First-principles data

Crystal; Case; Method; Wave-like tunneling fraction of κL at room temperature from the Boltzmann transport equation with a machine learning potential [%]; τ_4ph⁻¹/τ_tot⁻¹ for heat-carrying phonons at room temperature (machine-learned potential, Boltzmann equation) [%]; Cutoff MFP giving half of the total lattice thermal conductivity at room temperature by the BTE with a machine-learned force field [nm]; BTE-calculated a-axis lattice thermal conductivity κL at room temperature using a machine learning potential (MLP) [W m⁻¹ K⁻¹]; κL along b at room temperature (BTE, MLIP) [W m⁻¹ K⁻¹]; c-axis lattice thermal conductivity at room temperature from the Boltzmann transport equation with a machine-learned potential [W m⁻¹ K⁻¹]
orthorhombic zinc germanium nitride; temperature: 300; Boltzmann equation in PET-MAD, on a structure that the potential relaxed and DFT didn't; 0.34; 3.9; 459.5; 67.80; 64.08; 73.13